Simulation summary

When tetragonal BaSrIrO4 [I4mm, no. 107] is calculated with MACE-MPA-0 (machine-learned potential), the frequency of the lowest Γ-point optical mode (negative values denote imaginary frequencies) is 78.80 cm-1.
When Si3GeSn2 [I-4m2] (at 2 GPa) is calculated with DFT-PBE, the frequency of the lowest Γ-point optical mode (negative values denote imaginary frequencies) is 62.25 cm-1.
When Sc2GaAlO6 [R3] is calculated with MACE-MPA-0 (machine-learned potential), the frequency of the lowest Γ-point optical mode (negative values denote imaginary frequencies) is 184.5 cm-1.
We ran DFT-PBE on tetragonal ZrO2 and found that its frequency of the lowest Γ-point optical mode (negative values denote imaginary frequencies) is 73.26 cm-1.
We ran PET-OMat-S (machine-learned potential) on monoclinic Hg2ZnSe3 [C2, no. 5] and found that its frequency of the lowest Γ-point optical mode (negative values denote imaginary frequencies) is 29.00 cm-1.
When rhombohedral BiGaO3 [R-3c, no. 167] is calculated with SevenNet-0 (machine-learned potential), the frequency of the lowest Γ-point optical mode (negative values denote imaginary frequencies) is -150.8 cm-1.
When cubic Zn6WO8 [Fm-3m, no. 225] is calculated with PBE+U (remark: doubtful), the frequency of the lowest Γ-point optical mode (negative values denote imaginary frequencies) is 41.00 cm-1.
When rhombohedral Al2CTe [R3m, no. 160] is calculated with DFT-PBEsol, the frequency of the lowest Γ-point optical mode (negative values denote imaginary frequencies) is 107.8 cm-1.